First-principles data

Q: What does GGA-PBEsol give for the (100) surface of PbTe3 [P4/nmm] (11.2 Å film)?
A: The work function φ is 4.32 eV.

Task: estimate the HSE result for the neutral H interstitial (H_{i}) in SrLaAgSe3 [Cmcm] (36-atom cell, from the pure elements) (remark: doubtful: it includes the strain energy of another functional's geometry).
Answer: energy of formation 2.24 eV

Task: estimate the DFT-LDA result for AgTlO2(11-20) [R-3m] (3.4 Å film).
Answer: EA 5.44 eV

Q: What does GGA-PBEsol give for Mg3MnO4(100) [I4/mmm] (10.6 Å film) (remark: not the ground state)?
A: The surface energy is 0.87 J m⁻².

Task: estimate the optB86b-vdW result for the (110) face of silver astatide (AgAt) [F-43m] (7.0 Å film) (remark: doubtful: it includes the strain energy of another functional's geometry).
Answer: surface energy 0.18 J m⁻²

Q: What does HISS give for the (010) surface of Ag2HgSnS3Te [Cm] (8.2 Å film)?
A: The valence band maximum below the vacuum level is 6.87 eV.

Task: estimate the DFT-LDA result for a film with its surfaces parallel to the (100) planes of IrNi3B2 (about 11 Å thick ({111} on the underlying cubic axes), with Pd for the outermost Ir).
Answer: work function φ 4.83 eV

Q: What does r²SCAN give for a neutral Ge vacancy (VGe) in Ti4Co7Ge6 [Im-3m] (34-atom cell)?
A: The density of states N(E) averaged over approximately EF ± 0.4 eV is 0.606 states/eV per atom.

Task: estimate the HSEsol result for CoAu2Zn5(100) [I4/mmm] (3.9 Å film) (remark: doubtful: it includes the strain energy of another functional's geometry).
Answer: surface energy 1.17 J m⁻²

Q: What does r²SCAN give for a neutral Co vacancy (VCo) (6-fold site) in Co5Se8 [I-4m2] (26-atom cell, Se-rich)?
A: The energy of formation is 1.10 eV.

Q: What does GGA-PBEsol give for the (110) surface of Mg2NF [I41/amd] (5.9 Å film)?
A: The EA is 3.19 eV.

Task: estimate the r²SCAN+D3(BJ)+SOC result for a neutral P vacancy (VP) (site 4 of 4) in In7P4Sb3 [P1] (28-atom cell, from the pure elements) (remark: doubtful: it includes the strain energy of another functional's geometry).
Answer: energy of formation 2.64 eV